DFT results

ScZr3 [P63/mmc]
functional: anisotropic Eliashberg theory in r2SCAN
superconducting temperature by anisotropic Eliashberg theory in r2SCAN: 0.7 K

ilmenite-type BiNaO3
functional: strained cells' levels (r2SCAN, without spin-orbit coupling)
holes' deformation potential: 1.5 eV

orthorhombic GaPr3Te2 [Fddd]
functional: r2SCAN+rVV10
density: 6.55 g/cm³
energy above competing phases: 16 meV/atom
states at Fermi level: 0.26 per eV per atom

calcium ferrite-type Al2CaO4 [Pnma]
functional: r2SCAN meta-GGA
remark: without LO-TO splitting
highest zone-center phonon frequency: 796 cm-1